First-principles data

Crystal; Theory; Remark; Result
gas-phase reaction Rh(allyl)(C2H4)2 + H2 → RhH(C2H4)2 + propene; PBE0-D3(BJ); "not checked against measurements; the saddle lies below the separated products; oxidative addition wasn't searched"; "activation enthalpy at 298 K (one step, from separated reactants) 41.6 kJ/mol; activation entropy at 298 K and 1 bar (one step, from separated reactants) -126 J/(mol K)"
gas-phase reaction (CH3)2NNH2 → CH3NCH2 + NH3; rev-vdW-DF2//PBE0-D3(BJ); the same calculation in ωB97M-V missed its lab check on main-group barriers; activation enthalpy at 298 K (one step) 267.3 kJ/mol